DFT results

## NiPtCo<sub>2</sub>Fe<sub>2</sub> [P-3m1, trigonal]
EAM (force field) results
volume: 11.4 Å³/atom

## CoCu2 [P2/m]
MEAM (force field) results
remark: without LO-TO splitting
highest zone-center phonon frequency: 232 cm-1

## monteponite (cadmium oxide)
HSEsol results
density of states within about 0.4 eV of the Fermi level: 0.018 states/eV per atom

## Ti2VO6 [Pnnm], (100) surface, 4.7 Å film
hybrid DFT (HSE06) results
surface energy: 0.90 J/m2

## TlNa<sub>3</sub>I<sub>4</sub> [Cmmm, orthorhombic], substitutional tellurium impurity at the iodine site (next to 5 Na and 1 Tl), 6.25% Te substitution
TASK results
computed widest gap near the Fermi level: 3.556 eV
computed gap between filled and empty levels: 0.992 eV

## VZrHfN<sub>3</sub> [Imm2, orthorhombic], (0 1 0)-oriented surface, slab thickness = 6.7 Å
hybrid DFT (HSE06) results
net magnetic moment: 0.37 μB/atom

## PdNb<sub>6</sub>Ta<sub>5</sub> [Immm, orthorhombic]
vdW-DF-cx results
density of states within about 0.4 eV of the Fermi level: 1.041 states/eV per atom

## ordered Cd<sub>0.8</sub>Hg<sub>0.2</sub>O [I4/m, tetragonal], (0 0 1)-oriented surface, slab thickness = 9.4 Å
DFT-PBEsol results
computed band gap: 0.00 eV

## BiSeBr [P63mc], sheet, 1 layer
r2SCAN-L results
remark: doubtful
ionization energy: 6.59 eV

## Ag<sub>4</sub>LaBa<sub>3</sub> [P4/mmm, tetragonal], (1 1 0)-oriented surface, slab thickness = 8.3 Å
DFT (r2SCAN) results
work function: 2.49 eV

## MgPd5Ag4 [P4/mmm], (101) surface, 9.3 Å film
DFT (r2SCAN) results
surface energy: 1.47 J/m2

## Ti<sub>2</sub>TaO<sub>6</sub> [P4<sub>2</sub>/mnm, tetragonal]
DFT (r2SCAN) results
density of states within about 0.4 eV of the Fermi level: 0.281 states/eV per atom
spin polarisation near the Fermi level: 72.99 %
largest spin moment on one atom: 0.372 μB

## Nb<sub>2</sub>TaHf<sub>9</sub>O<sub>3</sub> [P-3m1, trigonal]
DFT (r2SCAN) results
density: 12.88 g/cm³
mean distance to the nearest neighbour: 2.397 Å
lattice constant a: 6.262 Å
lattice constant c: 7.675 Å
mean distance from Nb to its 12 nearest neighbours: 3.134 Å
mean distance from Ta to its 12 nearest neighbours: 3.128 Å

## Ga<sub>2</sub>HfY<sub>2</sub>, (100) slab, roughly 14 angstroms thick, using the ordered phase's crystallographic axes, outermost gallium atoms replaced by aluminum
hybrid DFT (HSE06) results
work function: 3.34 eV

## Cd5STe4 [Cm]
evGW0@r2SCAN results
computed widest gap near the Fermi level: 1.360 eV
computed gap between filled and empty levels: 1.360 eV

## NiCa<sub>2</sub> [Cmcm, orthorhombic], (0 0 1)-oriented surface, slab thickness = 4.0 Å
DFT-PBEsol results
density of states within about 0.2 eV of the Fermi level: 0.698 states/eV per atom

## Co<sub>6</sub>W<sub>7</sub> [R-3m, rhombohedral]
EAM (force field) results
volume: 14.2 Å³/atom

## NbSe<sub>2</sub>I<sub>2</sub> [C2/m, monoclinic], two-dimensional (2D) nanosheet, N = 2 layers
TASK results
ionization energy: 5.32 eV

## PbLi<sub>2</sub>GeS<sub>3</sub>Se [Cm, monoclinic]
DFT-PBEsol results
mean electron effective mass: 0.36 m_e

## ZnPtHf [P-62m, hexagonal], substitutional vanadium impurity at the hafnium site, 16.7% V substitution
rMS-RPBEl results
density of states within about 0.4 eV of the Fermi level: 0.641 states/eV per atom
net spin moment of the cell: 0.000 μB
largest spin moment on one atom: 0.000 μB

## HfCo<sub>2</sub>Si<sub>2</sub> [I4/mmm, tetragonal], substitutional antimony impurity at the silicon site, 1/10 substitution
DFT (r2SCAN) results
lattice constant a: 3.728 Å
lattice constant c: 9.712 Å
mean distance from the doped site to its 5 nearest neighbours: 2.421 Å
change in volume per atom: 3.292 %

## Cu<sub>2</sub>Ca<sub>3</sub>O<sub>4</sub>Br<sub>2</sub> [I4/mmm, tetragonal], substitutional chlorine impurity at the bromine site, 25% Cl substitution
r2SCAN+rVV10 results
density of states within about 0.4 eV of the Fermi level: 0.143 states/eV per atom

## PdPtSi [Pnma, orthorhombic], neutral silicon vacancy defect, cell size N<sub>atoms</sub> = 24
HSE12 results
density of states within about 0.4 eV of the Fermi level: 0.224 states/eV per atom

## lithium tantalate [Cmcm, orthorhombic], substitutional molybdenum impurity at the tantalum site, 1/6 substitution
DFT-PBEsol results
remark: doubtful
largest spin moment on one atom: 0.784 μB